According to HSE06, the complex formed by a silicon atom occupying a hafnium lattice site and a tungsten atom occupying a hafnium lattice site in monoclinic hafnia (#14) (charge 0, spin 1, about C1 symmetry, nucleus: Hf with 7 O at 2.03 to 2.30 Å, 3.32 Å from the atom with the most spin) has a Voronoi spin population of the atom of 0.004 electrons, a l = 0 projected spin population in the atom's PAW sphere of 0.001 electrons and a d-projected spin magnetization within the atom's PAW sphere of 0.003 electrons. At the HSE06 level, the complex formed by an aluminum atom occupying a lanthanum lattice site and an oxygen-site vacancy in A-type lanthana (charge -1, spin 1/2, on the O site with 4 La at a mean 2.39 Å, about Cs symmetry, nucleus: La with 6 O at 2.38 to 2.84 Å, with the most spin, mean of 2 alike) shows a Voronoi spin population of the atom of 0.169 electrons, a l = 0 projected spin population in the atom's PAW sphere of 0.002 electrons, a p contribution to the site's PAW-sphere spin magnetisation of 0.007 electrons, a d-projected spin magnetization within the atom's PAW sphere of 0.056 electrons and a N_f↑ − N_f↓ in the atom's PAW sphere of 0.011 electrons. At the PBEsol on HSE06 geometries level, the complex formed by a chlorine atom occupying an oxygen lattice site and a scandium atom occupying a zirconium lattice site in baddeleyite (zirconium dioxide) (charge +1, spin 1/2, on the O site with 3 Zr at a mean 2.09 Å, about C1 symmetry, nucleus: Sc with 6 O at 2.01 to 2.30 Å and 1 Cl at 2.41 Å, part of the defect, 2.3 Å from the atom with the most spin) (remark: this charge is never the stable one) shows a Voronoi spin population of the atom of -0.005 electrons. According to HSE06, the complex formed by a vanadium atom occupying a silicon lattice site and a carbon-site vacancy in 4H-silicon carbide (4H polytype, charge +2, spin 1/2, on the hexagonal site of C and the quasi-cubic site of Si, about Cs symmetry, nucleus: Si with 4 C at 1.87 to 1.89 Å, 3.11 Å from the atom with the most spin, mean of 2 alike) has a Voronoi spin population of the atom of 0.006 electrons, a l = 0 projected spin population in the atom's PAW sphere of 0.002 electrons and a p contribution to the site's PAW-sphere spin magnetisation of 0.004 electrons. At the PBEsol on HSE06 geometries level, the ruthenium interstitial in sapphire (aluminum oxide) (charge -1, spin 1/2, about C1 symmetry, nucleus: Ru with 4 O at 2.01 to 2.52 Å and 3 Al at 2.19 to 2.28 Å, part of the defect and with the most spin) (remark: this charge is never the stable one) shows a Voronoi spin population of the atom of 0.664 electrons. At the DD-PBE0 on HSE06 geometries level, Cd on In's site next to Cd on In's site in zinc-blende InP (F-43m) (charge -1, spin 1/2, about C2v symmetry, nucleus: In with 4 P at 2.55 to 2.57 Å, 6.4 Å from the atom with the most spin, mean of 2 alike) (remark: probably depends on the cell's size) shows a Voronoi spin population of the atom of 0.007 electrons. At the HSE06 level, the complex formed by a substitutional gold dopant and a substitutional antimony dopant in silicon-I (charge -1, spin 1/2, about Cs symmetry, nucleus: Si with 4 Si at 2.36 to 2.37 Å, 5.89 Å from the atom with the most spin, mean of 2 alike) shows a Voronoi spin population of the atom of 0.035 electrons, a l = 0 projected spin population in the atom's PAW sphere of 0.004 electrons, a p contribution to the site's PAW-sphere spin magnetisation of 0.013 electrons and a d-projected spin magnetization within the atom's PAW sphere of 0.001 electrons. At the HSE06 level, the zinc interstitial in zinc-blende Si₀.₅Ge₀.₅ (#216) (an ordered alloy, charge +1, spin 1/2, about Td symmetry, nucleus: Si with 4 Ge at 2.40 Å, 4.63 Å from the atom with the most spin, mean of 12 alike) shows a Voronoi spin population of the atom of 0.012 electrons, a l = 0 projected spin population in the atom's PAW sphere of 0.001 electrons and a p contribution to the site's PAW-sphere spin magnetisation of 0.003 electrons. According to r2SCAN on HSE06 geometries, Y on Hf's site next to interstitial H in HfZrO4 (Pc) (polar orthorhombic phase, Hf and Zr in alternate (001) planes, charge -1, spin 1/2, about C1 symmetry, nucleus: Zr with 7 O at 2.03 to 2.30 Å, 3.55 Å from the atom with the most spin) (remark: this charge is never the stable one) has a Voronoi spin population of the atom of 0.010 electrons. At the r2SCAN on HSE06 geometries level, a substitutional silver dopant in diamond (carbon) (charge -1, spin 1, about C3v symmetry, nucleus: C with 4 C at 1.54 to 1.57 Å, 2.93 Å from the atom with the most spin, mean of 6 alike) shows a Voronoi spin population of the atom of 0.010 electrons. At the PBEsol on HSE06 geometries level, the complex formed by an oxygen atom occupying a nitrogen lattice site and a titanium atom occupying an aluminum lattice site in wurtzite aluminum nitride (#186) (charge 0, spin 1, about Cs symmetry, nucleus: Al with 4 N at 1.84 to 1.91 Å, 3.15 Å from the atom with the most spin, mean of 2 alike) shows a Voronoi spin population of the atom of 0.008 electrons.